r2SCAN+rVV10 run on tetragonal ZnF2(100) on top of orthorhombic K2S3(110) finished: work of separation = 0.552 J/m^2, closest atomic contact across the interface = 2.28 Å, interface dipole = 2.06 eV
r2SCAN+rVV10 run on I4/mmm In(001) on P42/mnm MgTa2O6(100) (remark: this method failed a lab check: work of separation) finished: work of separation = 0.357 J/m^2
r2SCAN+rVV10 run on fcc Ag(111) on top of cubic ZrB12(111) finished: work of separation = 2.37 J/m^2, closest atomic contact across the interface = 2.28 Å, work function of the film minus that of the substrate = -1.31 eV
r2SCAN+rVV10 run on cubic SrTiO3(110) on top of cubic AlAs(110) finished: work of separation = 1.70 J/m^2, closest atomic contact across the interface = 1.81 Å, interface dipole = -1.94 eV